At the r²SCAN level, an O atom (bonded to 1 In and 2 Ga at 1.81 to 2.15 Å) in amorphous InGaZnO4 generated with a cooling rate of 270 K/ps (melt-quench model no. 6, without defects) (remark: such values missed their lab check; a learned potential made the glass) shows a quadrupole coupling C_Q of ¹⁷O of -4.40 MHz and a field-gradient asymmetry η of 0.82.